DFT results

formula & space group & case & method & remark & result & experiment \\
\hline
hexagonal Co$_3$Ti$_4$ & P6$_3$/m, hexagonal & - & vdW-DF-cx & - & N(E) within ~0.4 eV of E$_F$ 0.710 states/eV per atom & - \\
pilsenite (Bi4Te3) & R-3m & Au substituting for Bi (6-fold site), 1 in 16 & MACE-MPA-0 (machine-learned potential) & - & substitution energy 0.5 eV & - \\
rhombohedral CoIr$_4$ & R$\bar{3}$m, rhombohedral & (10$\bar{1}$1) surface plane, 9.3-Å-thick slab & r2SCAN meta-GGA & doubtful & surface energy per unit area 2.9 J m-2 & - \\
orthorhombic SnO & Pca2$_1$, orthorhombic & freestanding sheet, 1 monolayer & EV93 & - & E$_{vac}$ − E$_{VBM}$ 4.9 eV & SnO (P4/nmm): ionisation energy = 4.65 eV (film, p-type, measured in air, photoelectron spectroscopy in air) \\
monoclinic Ga$_3$InN$_2$As$_2$ & Cm, monoclinic & (010) surface plane, 3.6-Å-thick slab & r2SCAN+D3(BJ) & - & surface energy per unit area 0.1 J m-2 & - \\
Ru2SmSi2 & #139 & - & DFT (PBEsol) & - & total magnetic moment per atom 1.1 μB per atom & - \\
cubic PtRhFeMg & F$\bar{4}$3m, cubic & Ag substitutional on Rh (AgRh), sublattice concentration 1/8 & r2SCAN meta-GGA & - & N(E) within ~0.4 eV of E$_F$ 0.643 states/eV per atom; spin polarisation near the Fermi level -56.71 %; maximum atom-resolved spin moment 3.513 μB & - \\
cubic CoSeS & P2$_1$3, cubic & (001) surface plane, 11.1-Å-thick slab & vdW-DF-cx & - & electron work function 4.6 eV & - \\
FePtNi & C2 & - & HSE03 & - & total magnetic moment per atom 1.5 μB per atom & - \\
Hf7ZrSi2C4 & Cm & - & DFT-LDA & doubtful: it includes the strain energy of another functional's geometry & energy of mixing ΔE$_{mix}$ (reference states: Zr$_4$SiC$_2$ and Hf$_4$SiC$_2$, both in space group Cmcm) 6.828 meV atom⁻¹ & - \\
9R perovskite BaSiO$_3$ & - & - & DFT (PBEsol) & - & bulk elastic modulus 147 GPa & - \\
double perovskite YSr$_2$SbO$_6$ & - & (010) surface plane, 8.8-Å-thick slab & HSE06 hybrid DFT & - & computed bandgap 3.9 eV & - \\
trigonal Nb$_6$Mg$_3$O$_{11}$ & P$\bar{3}$m1, trigonal & vanadium substitutional on Mg (4-fold site), sublattice concentration 1/6 & TM & doubtful: the moment doesn't fit the electron count, so bands are partly filled on this k-mesh & cell spin magnetic moment 1.884 μB; maximum atom-resolved spin moment 1.770 μB & - \\
CrPd3 & Fmmm & neutral Pd vacancy (site 1 of 3), 32-atom cell, Pd-rich & DFT (PBEsol) & - & energy of formation 1.8 eV & - \\
Ta2WMn & Fm-3m & - & GAM & - & bulk elastic modulus 240 GPa & - \\
tetragonal NiPdLaSb$_2$ & P4/nmm, tetragonal & - & PET-OMat-S (machine-learned potential) & - & elastic constant C$_{44}$ 27.54 GPa; VRH Poisson's ratio 0.363; polycrystalline longitudinal sound velocity 3.965 km/s; polycrystalline transverse sound velocity 1.838 km/s; Debye characteristic temperature from elastic data 221.2 K & - \\